Computed values

At the DFT-r2SCAN level, post-perovskite CaRhO3 shows a heat of formation of -1.9 eV per atom.
According to r²SCAN+rVV10, Bi(OH)F2 (P1, No. 1) has a heat of formation of -2.0 eV per atom.
According to HSEsol, K2PtCl5 (P4/mmm) has a heat of formation of -1.4 eV per atom.
At the r²SCAN+rVV10 level, MgCuP (Pnma, No. 62) shows a heat of formation of -0.5 eV per atom.